Computed values

α-quartz SiO2, H_i-O_i, charge -1, C1 symmetry, atom: the defect's O, with 2 Si as neighbours
functional: r²SCAN
Si–O–Si bond angle: 134 °

beta-Si3N4, O_i-O_i, charge 0, C1 symmetry, atom: the defect's O with the longer distance to its nearest Si, with 2 Si as neighbours
functional: r²SCAN
remark: further local modes may be missing
Si–O–Si bond angle: 135 °